Simulation summary

* SnS(010) surface (Pnma), film thickness 8.0 Å: PET-OMat-S (machine-learned potential) surface energy per unit area 0.3 J m⁻²
* PtNi₅(100) surface (Cmmm), film thickness 5.4 Å: MEAM (force field) surface energy per unit area 1.9 J m⁻²
* AgCuO2 (C2/m), (010) surface, 5.7 Å film: SevenNet-l3i5 (machine-learned potential) surface energy per unit area 1.2 J m⁻²
* Ta₂NbGe₃Si₃(001) surface (C2), film thickness 20.1 Å: GGA-PBE surface energy per unit area 2.0 J m⁻²
* ScCu₂InO₄(010) surface (C2/m), film thickness 6.4 Å: DFT-LDA surface energy per unit area 1.1 J m⁻²
* FeNiB2 (P21/m), (010) surface, 9.0 Å film: PET-OMat-S (machine-learned potential) surface energy per unit area 2.8 J m⁻²
* SnGe2O6 (C2/c), (001) surface, 10.6 Å film: GGA-PBEsol surface energy per unit area 1.4 J m⁻²
* ZrTiSi4 (F222), (110) surface, 6.4 Å film: DFT-LDA (remark: doubtful: it includes the strain energy of another functional's geometry) surface energy per unit area 2.3 J m⁻²
* B20 RhSn(001) surface, film thickness 7.7 Å: PET-OMat-S (machine-learned potential) surface energy per unit area 0.9 J m⁻²
* InGaSb₂(11-20) surface (P3m1), film thickness 9.1 Å: r²SCAN (remark: doubtful: it includes the strain energy of another functional's geometry) surface energy per unit area 0.4 J m⁻²
* rock-salt ZnO (Fm-3m), (001) surface, 6.5 Å film: PET-OMAD-S (machine-learned potential) surface energy per unit area 0.7 J m⁻²
* Sc3In2GaN6 (C2/m), (100) surface, 9.7 Å film: r²SCAN surface energy per unit area 2.0 J m⁻²
* B20 PtAl(001) surface (P2₁3), film thickness 9.7 Å: GGA-PBEsol surface energy per unit area 1.7 J m⁻²
* HgZnS₂(11-20) surface (R3m), film thickness 4.0 Å: GGA-PBEsol surface energy per unit area 0.3 J m⁻²
* Ag2AlGaAs2I2 (C2), (100) surface, 9.2 Å film: GGA-PBEsol surface energy per unit area 0.5 J m⁻²
* SnGeSSe (R3m), (11-20) surface, 8.0 Å film: GGA-PBEsol surface energy per unit area 0.3 J m⁻²